With PBEsol, we obtain for Mg2La2Sb2O (I4/mmm) a volume of 22.8 Å³ per atom.